First-principles data

Task: estimate the DFT (r2SCAN) result for Al1 Fe1 Ir1 Mn1 in F-43m, No. 216.
Answer: magnetic moment 1.74 μB/atom

Q: What does DFT (LDA) give for the (110) surface of TaVRuAl in F-43m (8.7 Å film) (remark: doubtful: it includes the strain energy of another functional's geometry)?
A: The γ_surf is 2.56 J/m².

Task: estimate the DFT (LDA) result for Nb1 Pd3 in P6_3/mmc, No. 194.
Answer: formation enthalpy -0.46 eV atom⁻¹

Task: estimate the r²SCAN+D4 result for Cd substituting for Al in Ag2Zn3Al2 in C2/m (1 in 8).
Answer: mean density of states in a window of roughly ±0.4 eV centred on E_F 0.298 states/eV per atom

Q: What does DFT (r2SCAN) give for O5 Sr2 Ti2 in P4/mmm, No. 123?
A: The a is 3.921 Å and the lattice constant c is 7.626 Å.

Q: What does DFT-PBEsol give for Mo1 N6 Ta5 in P-6, No. 174?
A: The formation enthalpy is -1.15 eV atom⁻¹.

Task: estimate the PET-OMat-S (machine-learned potential) result for Co8 Fe4 Ge1 Si3 in Pm-3m, No. 221.
Answer: isotropic shear modulus μ (Hill approximation) 65.68 GPa, E_VRH 175.9 GPa, maximum zone-centre phonon frequency ω_max of the modelled cell 325.1 1/cm, ΔH_mix relative to FeCo2Ge (Fm-3m) and FeCo2Si (Fm-3m) 0.740 meV per atom, Poisson's ratio (Hill) 0.339 and aggregate compressional wave velocity V_P 5.861 km/s

Task: estimate the HSE06+D3 result for H4Al2Si2O9 in P1.
Answer: calculated smallest direct gap 7.169 eV

Task: estimate the DFT (r2SCAN) result for a Si substitutional on Ga (next to 4 N) in Al1 As1 Ga3 N3 in Cm, No. 8 (x_Si = 16.7%).
Answer: a 11.68 Å, unit-cell edge length b 3.145 Å, lattice constant c 6.714 Å, ⟨d⟩ from the doped site to its 4 NNs 1.760 Å and volumetric strain based on volume per atom 1.809 %

Task: estimate the DFT (r2SCAN) result for a neutral missing S atom (site 5 of 6) in Cd2 S6 Se1 Zn5 in R3m, No. 160 (42-atom supercell, referenced to the pure elements).
Answer: formation energy 3.60 eV

Task: estimate the r²SCAN+D3(BJ)-ATM result for the (010) surface of In4AsSb3 in C2/m (6.2 Å film) (remark: doubtful: it includes the strain energy of another functional's geometry).
Answer: γ_surf 0.67 J/m²

Q: What does PBE0 give for a neutral missing As atom (site 5 of 5) in As5 Ga2 In4 P1 in Pmm2, No. 25 (24-atom supercell) (remark: doubtful)?
A: The M_tot per cell is 0.002 μB and the largest on-site spin moment is 0.001 μB.